DFT results

Q: What does r²SCAN give for strontium metaniobate (P3̄1m) (remark: doubtful)?
A: The hole effective mass mh* harmonically averaged over directions is 3.642 m0.

Task: estimate the BLYP result for the (112̄0) surface plane of Ti₂TaNbC₃ (R3m) (6.2 Å thick film).
Answer: vacuum work function 2.96 eV

Q: What does PBEsol give for a neutral oxygen vacancy in SrRuTeO₆ (P312) (supercell of 27 atoms)?
A: The M_tot per cell is 6 μ_B and the maximum atom-resolved spin moment is 1.218 μ_B.

Q: What does AM05 give for the (112̄0) surface plane of calcium hafnate (R3̄) (11.0 Å thick film)?
A: The ionization potential is 5.77 eV.